DFT results

Within r²SCAN, Te_Cd (q = 0) (site 3 of 4) in Zn2Cd4S5Te (Cm, monoclinic) (24-atom cell, from the pure elements) is found to have a defect formation enthalpy ΔHf of 3.4 eV.
Xe_i (q = 0) in Ga4AuSr2Ge3 (P-4m2, tetragonal) (40-atom cell, from the pure elements) was studied in r2SCAN+SOC (remark: doubtful: it includes the strain energy of another functional's geometry), where its defect formation enthalpy ΔHf equals 6.2 eV.
TaHf3S2Se6 (P2/m, monoclinic) was studied in HSE06+D3(BJ), where its theoretical bandgap energy equals 0.0 eV.
Within GGA-PBEsol, F_i (q = 0) in CoLa2CaO6 (R-3, rhombohedral) (30-atom cell) is found to have a DOS within ~0.4 eV of EF of 0.374 states/eV per atom, a spin polarisation in the vicinity of the Fermi level of -70.01 %, a total magnetic moment per cell of 2 μ_B and a maximum site-projected spin moment of 0.570 μ_B.